r2SCAN meta-GGA gives the (10-10) surface of La5Si3O13 (space group P63/m) (ending in 2 O over SiO) a theoretical energy gap at the surface of 0.00 eV.

r2SCAN meta-GGA gives the (011) surface of Sr3Si4P6 (space group P21/m) (ending in Sr over Sr and SiP2) a theoretical energy gap at the surface of 0.00 eV.

r2SCAN meta-GGA predicts that the (11-1) monoclinic MnOF2 surface (space group P21/c) (terminated by F over F and MnF) has a theoretical energy gap at the surface of 0.72 eV.

r2SCAN meta-GGA predicts that a (20-1) slab of monoclinic calcium nickel ruthenium oxide (Ca2NiRuO6) (space group C2/m) (terminated by a half layer of O over a half layer of Ru, a half layer of O and Ca) has a theoretical energy gap at the surface of 0.12 eV.

r2SCAN meta-GGA predicts that the (100) tetragonal SrZnSbF surface (space group P4/nmm) (terminated by SrZnSbF over SrZnSbF) has a theoretical energy gap at the surface of 0.02 eV.

r2SCAN+rVV10 predicts that the (110) surface of Rb2Se3 (space group Cmc21) (ending in Rb over Se and Se) has a theoretical energy gap at the surface of 0.96 eV.

r2SCAN+rVV10 predicts that the (010) surface of Ag2HgSnS4 (space group Pmn21) (ending in Ag2S2 over S) has a theoretical energy gap at the surface of 0.35 eV.

r2SCAN meta-GGA predicts that a (31-1) slab of monoclinic calcium nitride (CaN) (space group C2/m) (terminated by Ca over CaN2) has a theoretical energy gap at the surface of 0.64 eV.

r2SCAN meta-GGA predicts that the (210) surface of V4SiSe4S4 (space group F-43m) (ending in Se (out of VSe) over S (out of SeS2), V, SeS (out of SeS2), V (out of VSe) and Si) has a theoretical energy gap at the surface of 0.28 eV.

r2SCAN meta-GGA predicts that a (110) slab of cubic aluminum fluoride (AlF3) (space group Pm-3m) (terminated by a half layer of F over AlF) has a theoretical energy gap at the surface of 6.57 eV.

r2SCAN+rVV10 gives the (001) monoclinic Mg(NH3)(H5BN)2 surface (space group P21/c) (terminated by N (out of NH) over a half layer of H, H (out of NH) and HB) a theoretical energy gap at the surface of 3.31 eV.

r2SCAN+U gives the (001) natrochalcite-type NaCo2Mo2O10H3 surface (terminated by O over a half layer of Na and Mo) a theoretical energy gap at the surface of 2.97 eV.

r2SCAN+rVV10 gives the (100) orthorhombic BiSbO3 surface (space group Pnnm) (terminated by Bi over Sb) a theoretical energy gap at the surface of 3.18 eV.

r2SCAN+rVV10 predicts that the (010) orthorhombic Ca5Se4S surface (space group Immm) (terminated by Ca5Se4S over Ca5Se4S) has a theoretical energy gap at the surface of 2.46 eV.

r2SCAN+U gives the (100) surface of Sr2Mn3(HPO4)2(PO4)2 (space group P21/c) (ending in O over Sr) a theoretical energy gap at the surface of 4.04 eV.

r2SCAN meta-GGA predicts that the (112) surface of scheelite-type AgTcO4 (space group I41/a) (ending in O over O, O and O) has a theoretical energy gap at the surface of 1.73 eV.

r2SCAN meta-GGA predicts that the (101) surface of Sr3AlO4F (space group I4/mcm) (ending in half a plane of O2F over Sr, O, SrAl, O, Sr, O2F and Sr) has a theoretical energy gap at the surface of 3.44 eV.

r2SCAN+rVV10 predicts that a (10-1) slab of monoclinic barium indium phosphide (BaIn2P2) (space group P21/m) (terminated by In over 2 P) has a theoretical energy gap at the surface of 0.69 eV.

r2SCAN meta-GGA predicts that a (11-1) slab of monoclinic CaNb2O(P4O13)(P2O7) (space group C2/m) (terminated by a half layer of O over Ca) has a theoretical energy gap at the surface of 1.63 eV.

r2SCAN meta-GGA gives a (11-20) slab of rhombohedral gadolinium molybdenum oxide (Gd6MoO12) (space group R-3) (terminated by Gd over O) a theoretical energy gap at the surface of 2.42 eV.

r2SCAN meta-GGA gives a (100) slab of cubic scandium fluoride (ScF3) (space group Pm-3m) (terminated by a half layer of F over ScF2) a theoretical energy gap at the surface of 5.93 eV.

r2SCAN meta-GGA gives the (100) surface of RbNaO (space group P4/nmm) (ending in half a plane of RbNaO over RbNaO) a theoretical energy gap at the surface of 1.12 eV.

r2SCAN meta-GGA predicts that a (0001) slab of rhombohedral yttrium molybdenum oxide (Y6MoO12) (space group R-3) (terminated by 3 O over 3 O and 3 Y) has a theoretical energy gap at the surface of 2.45 eV.

r2SCAN+rVV10 predicts that the (100) monoclinic C14H16Ag2F6N6O8S2 surface (space group C2/m) (terminated by 2 H over 2 C and ON2) has a theoretical energy gap at the surface of 1.32 eV.

r2SCAN+rVV10 predicts that the (100) surface of C2H8Cl2CuN4 (space group C2/c) (ending in H over H, C, H, H and H) has a theoretical energy gap at the surface of 1.37 eV.

r2SCAN meta-GGA predicts that the (011) orthorhombic SrGeOSe2 surface (space group P212121) (terminated by Sr over Se) has a theoretical energy gap at the surface of 1.42 eV.

r2SCAN+rVV10 gives a (110) slab of tetragonal barium aluminum telluride (BaAl2Te4) (space group P4/nbm) (terminated by a half layer of Ba over Te) a theoretical energy gap at the surface of 1.93 eV.

r2SCAN+rVV10 predicts that a (10-11) slab of trigonal calcium magnesium antimonide (CaMg2Sb2) (space group P-3m1) (terminated by Mg over Sb) has a theoretical energy gap at the surface of 1.14 eV.

r2SCAN+rVV10 gives the (100) surface of MgHg2Cd2Te5 (space group I-4m2) (ending in MgHg2Cd2Te5 over MgHg2Cd2Te5) a theoretical energy gap at the surface of 0.66 eV.

r2SCAN meta-GGA predicts that the (10-2) surface of Lu6Ge4O17 (space group P2/c) (ending in O over half a plane of O and Lu) has a theoretical energy gap at the surface of 3.99 eV.

r2SCAN meta-GGA gives the (20-1) monoclinic Gd2SiO5 surface (space group C2/c) (terminated by O over O) a theoretical energy gap at the surface of 4.17 eV.

r2SCAN meta-GGA gives the (102) surface of PtSe (space group P42/mmc) (ending in half a plane of Pt over PtSe2) a theoretical energy gap at the surface of 0.00 eV.